Calculated properties

ThCN (space group C2/m, No. 12) by DFT (PBEsol) → formation energy from the elements -1.0 eV per atom
Sn2Ge3S2Te3 (space group Cm, No. 8), -1.6% [010] uniaxial strain by DFT (PBEsol) → mean atomic volume 25 Å^3/atom
Co3PdGeSi3 (space group Pm, No. 6) by PET-OMat-S (machine-learned potential) → isotropic shear modulus μ (Hill approximation) 74.43 GPa, Hill Young's modulus EH 194.6 GPa, Poisson's ratio (Voigt–Reuss–Hill average) 0.307, vL (polycrystal) 6.155 km s⁻¹, transverse sound velocity vt of the polycrystalline aggregate 3.248 km s⁻¹, Debye characteristic temperature from elastic data 460.4 K
ordered Hf0.25Ti0.75Si2 (space group C222, No. 21), biaxial ε∥ = +2%, (001) plane by DFT (LDA) → D(E) averaged from about 0.4 eV below to about 0.4 eV above EF 0.366 states/eV per atom
PbGeO2S2 (space group Cmmm, No. 65) by MACE-MPA-0 (machine-learned potential) → formation energy from the elements -0.6 eV per atom
AlB2-type molybdenum diboride by DFT (LDA) → D(E) averaged from about 0.2 eV below to about 0.2 eV above EF 0.465 states/eV per atom, Fermi velocity averaged over the Fermi surface 6.766 10⁵ m/s
MnFe5Sn2Ge2 (space group Cm, No. 8), +2% [100] uniaxial strain by DFT (PBE) → lattice parameter a 9.171 Å, b 5.132 Å, lattice parameter c 7.087 Å, mass per unit volume 7.903 g cm⁻³, avg. NN distance rNN 2.537 Å, shortest Sn–X distance (X in the first shell) 2.577 Å
ordered Mg1.5Cd1.5Sb2 (space group P-42m, No. 111), under 6 GPa by hybrid DFT (HSE06) → computed band-gap energy 0.0 eV